titanium vanadium silicide TiVSi2 in Pmmm, no. 47 by r2SCAN meta-GGA => energy of formation -0.41 eV per atom
KSbS2 in R-3m, no. 166 by MACE-MPA-0+D3(BJ) (machine-learned potential) => energy of formation -0.82 eV per atom
La4CdOS6 in P63mc, no. 186 by r2SCAN meta-GGA => energy of formation -2.43 eV per atom
tungsten nitride WN in C2/m, no. 12 by DFT (PBE) => energy of formation -0.29 eV per atom [observed: WN (δ, WC-type, P-6m2): formation enthalpy -24.5 kJ/mol, or -0.127 eV/atom (298 K)]
ScTiN2 in Pmmn by PET-MAD-S 1.6 (machine-learned potential) => energy of formation -2.12 eV per atom
FeB-type HfSi in Pnma, no. 62 by DFT (PBEsol) (remark: doubtful: it includes the strain energy of another functional's geometry) => energy of formation -0.89 eV per atom [observed: formation enthalpy -34 kcal/mol (298 K, listed as formation energy)]
rubidium vanadium oxide RbV2O5 in Pmmn, no. 59 by r2SCAN meta-GGA => energy of formation -2.61 eV per atom
sodium copper oxide NaCu7O4 in C2/m, no. 12 by DFT (PBEsol) => energy of formation -0.50 eV per atom